Calculated properties

When non-crystalline InSnGaOx (In:Sn:Ga = 53:33:14) is calculated with DFT-r2SCAN (remark: a learned potential made the glass), the total dielectric constant (electronic + ionic) is 15.792.